{"formula": "electron-induced dipolar dissociation of gaseous SnCl2(NH2) into SnCl2⁺ and NH2⁻", "xc": "PBE0-D3(BJ)//ωB97X-D3(BJ)", "remark": "not checked against measurements", "minimum energy thermochemically required for the reaction at 0 K [eV]": 10.58}
{"formula": "gas-phase electron-impact dissociative ionization MoCl2(OH) + e⁻ → Cl⁺ + MoCl(OH) + 2e⁻", "xc": "r2SCAN-D4//ωB97X-D3(BJ)", "remark": "not checked against measurements", "minimum energy thermochemically required for the reaction at 0 K [eV]": 17.26}
{"formula": "electron-induced dipolar dissociation of gaseous SiH(OH)3 into H⁻ and Si(OH)3⁺", "xc": "ωB97M-V//ωB97X-D3(BJ)", "remark": "not checked against measurements", "minimum energy thermochemically required for the reaction at 0 K [eV]": 9.99}
{"formula": "the gas-phase dissociative ionization e⁻ + SnH3(OH) → SnH2(OH) + H⁺ + 2 e⁻", "xc": "CCSD(T)//ωB97X-D3(BJ)", "remark": "not checked against measurements", "minimum energy thermochemically required for the reaction at 0 K [eV]": 16.77}
{"formula": "dissociative ionization of gaseous OF by electron impact to form O⁺ + F + 2 e⁻", "xc": "r2SCAN-D4//ωB97X-D3(BJ)", "remark": "not checked against measurements", "minimum energy thermochemically required for the reaction at 0 K [eV]": 16.14}
{"formula": "gas-phase dissociative ionization e⁻ + AlMe(NEtMe) → Al(NEtMe)⁺ + CH3 + 2 e⁻", "xc": "CCSD(T)//ωB97X-D3(BJ)", "remark": "not checked against measurements", "minimum energy thermochemically required for the reaction at 0 K [eV]": 9.46}
{"formula": "the gas-phase dissociative electron attachment e⁻ + VS → V⁻ + S", "xc": "ωB97M-V//ωB97X-D3(BJ)", "remark": "not checked against measurements", "minimum energy thermochemically required for the reaction at 0 K [eV]": 3.65}
{"formula": "gas-phase electron-impact dissociative ionization e + SiF(OSiH3) → Si(OSiH3)⁺ + F + 2e", "xc": "r2SCAN-D4//ωB97X-D3(BJ)", "remark": "not checked against measurements", "minimum energy thermochemically required for the reaction at 0 K [eV]": 12.87}
{"formula": "gas-phase electron-impact dissociative ionization e + WOBr2 → WBr2⁺ + O + 2e", "xc": "r2SCAN-D4//ωB97X-D3(BJ)", "remark": "not checked against measurements; a ground state's spin is unsure", "minimum energy thermochemically required for the reaction at 0 K [eV]": 15.58}
{"formula": "the gas-phase dissociative electron attachment e⁻ + TiCl(NMe2) → Ti(NMe2) + Cl⁻", "xc": "B2GP-PLYP-D3(BJ)//ωB97X-D3(BJ)", "remark": "not checked against measurements; a ground state's spin is unsure", "minimum energy thermochemically required for the reaction at 0 K [eV]": 1.66}
{"formula": "gas-phase electron-impact dissociative ionization SO2Br2 + e⁻ → O⁺ + SOBr2 + 2e⁻", "xc": "CCSD(T)//ωB97X-D3(BJ)", "remark": "not checked against measurements", "minimum energy thermochemically required for the reaction at 0 K [eV]": 17.43}
{"formula": "the gas-phase dissociative ionization e⁻ + MoCl(NCMe)2 → MoCl(NCMe) + MeCN⁺ + 2 e⁻", "case": "NCMe: acetonitrile", "xc": "ωB97M-V//ωB97X-D3(BJ)", "remark": "not checked against measurements; a ground state's spin is unsure", "minimum energy thermochemically required for the reaction at 0 K [eV]": 12.21}
{"formula": "SH⁺ + Ta(SH) + 2e⁻ fragmentation channel of gas-phase Ta(SH)2 under electron impact", "xc": "ωB97M-V//ωB97X-D3(BJ)", "remark": "not checked against measurements; a ground state's spin is unsure", "minimum energy thermochemically required for the reaction at 0 K [eV]": 14.38}
{"formula": "gas-phase dissociative ionization e⁻ + WCl5(NHMe2) → WCl5⁺ + HNMe2 + 2 e⁻", "xc": "B2GP-PLYP-D3(BJ)//ωB97X-D3(BJ)", "remark": "not checked against measurements", "minimum energy thermochemically required for the reaction at 0 K [eV]": 9.85}
{"formula": "gas-phase dissociative ionization e⁻ + Mo(CO)5(CNMe) → Mo(CO)5⁺ + CNMe + 2 e⁻", "case": "CNMe: methyl isocyanide", "xc": "r2SCAN-D4//ωB97X-D3(BJ)", "remark": "not checked against measurements", "minimum energy thermochemically required for the reaction at 0 K [eV]": 10.41}
{"formula": "electron-attachment-induced dissociation of gaseous CS into C⁻ and a neutral sulfur atom", "xc": "B2GP-PLYP-D3(BJ)//ωB97X-D3(BJ)", "remark": "not checked against measurements", "minimum energy thermochemically required for the reaction at 0 K [eV]": 5.99}
{"formula": "reaction Fe(C2H4)(CO)4(g) + e⁻ → Fe(C2H4)(CO)3⁺(g) + CO(g) + 2e⁻", "xc": "ωB97M-V//ωB97X-D3(BJ)", "remark": "not checked against measurements; far from the other functionals; the double hybrid and the other functionals disagree; a ground state's spin is unsure", "minimum energy thermochemically required for the reaction at 0 K [eV]": 7.73}
{"formula": "gas-phase ion-pair formation e⁻ + tBu-dad → (CH3)3CNCHCHN⁻ + tBu⁺ + e⁻", "case": "parent molecule: 1,4-di-tert-butyl-1,4-diazabutadiene", "xc": "ωB97M-V//ωB97X-D3(BJ)", "remark": "not checked against measurements", "minimum energy thermochemically required for the reaction at 0 K [eV]": 8.78}
{"formula": "gas-phase dissociative electron attachment e⁻ + ZrCl3(OSiMe3) → ZrCl2(OSiMe3) + Cl⁻", "xc": "B2GP-PLYP-D3(BJ)//ωB97X-D3(BJ)", "remark": "not checked against measurements", "minimum energy thermochemically required for the reaction at 0 K [eV]": 1.57}
{"formula": "F⁺ + Pt + 2e⁻ channel in the electron ionization of gas-phase PtF", "xc": "B2GP-PLYP-D3(BJ)//ωB97X-D3(BJ)", "remark": "not checked against measurements; a ground state's spin is unsure", "minimum energy thermochemically required for the reaction at 0 K [eV]": 20.79}
{"formula": "gas-phase ion-pair formation e⁻ + Ru(C4H6) → Ru⁻ + 1,3-C4H6⁺ + e⁻", "case": "ligand: butadiene", "xc": "r2SCAN-D4//ωB97X-D3(BJ)", "remark": "not checked against measurements; an atom's spin-orbit lowering may be too small", "minimum energy thermochemically required for the reaction at 0 K [eV]": 10.22}
{"formula": "CF2CF2CN⁻ formation by electron attachment to gas-phase C2F5CN with loss of a neutral fluorine atom", "case": "parent molecule: pentafluoropropionitrile", "xc": "r2SCAN-D4//ωB97X-D3(BJ)", "remark": "not checked against measurements", "minimum energy thermochemically required for the reaction at 0 K [eV]": 3.02}
{"formula": "gas-phase dissociative ionization e⁻ + RhCp(PH3) → RhCp⁺ + PH3 + 2 e⁻", "xc": "PBE0-D3(BJ)//ωB97X-D3(BJ)", "remark": "not checked against measurements; a ground state's spin is unsure", "minimum energy thermochemically required for the reaction at 0 K [eV]": 8.15}
{"formula": "reaction AlH2(NCO)(g) + e⁻ → AlH2⁺(g) + NCO(g) + 2e⁻", "xc": "B2GP-PLYP-D3(BJ)//ωB97X-D3(BJ)", "remark": "not checked against measurements", "minimum energy thermochemically required for the reaction at 0 K [eV]": 12.50}